Computed values

1. bond-breaking step RhCl(CO)2* → Rh(CO)2* + chlorine adatom on rhodium (211) with a preadsorbed NH density of 7.5 nm⁻², 1.07 nm² cell: RPBE//rev-vdW-DF2 (remark: the layer rearranges into a higher form than its reference, and a lower one may exist; an adsorbed state may be short-lived) activation barrier relative to the adsorbed reactant 0.01 eV
2. elementary step Ru(CH2CHCH2)2* + * → Ru(CH2CHCH2)(CH2CHCH)* + H* on Ru(0001): rev-vdW-DF2 (remark: this method missed its lab check) activation barrier relative to the adsorbed reactant 0.22 eV
3. conversion of surface-bound CH3CH(CH3)OH to surface-bound CH3CH(CH3)O and one H adatom on Ir(111) with acac preadsorbed at an areal density of 3.1 nm⁻², 1.61 nm² cell, acac: acetylacetonate: RPBE//rev-vdW-DF2 (remark: the layer has a lower arrangement that the search missed; the search may have missed a lower arrangement of the layer; the reactant is unbound in this method, so this means little) activation barrier relative to the adsorbed reactant 1.16 eV
4. breakdown of Mo(CH2CHCHCH2)3* into Mo(CH2CHCHCH2)2* and CH2CHCHCH2* on an Mo(110) surface carrying a preadsorbed O layer of 11.4 atoms per nm², 1.75 nm² cell: optB88-vdW//rev-vdW-DF2 (remark: the same calculation in rev-vdW-DF2 missed its lab check on clean surfaces' barriers; the layer has a lower arrangement that the search missed; the barrier may be far too high, as the path may not begin at the reactant's lowest pose; the layer rearranges into a higher form than its reference, and a lower one may exist; only an estimate, as no saddle converged) activation barrier relative to the adsorbed reactant 2.04 eV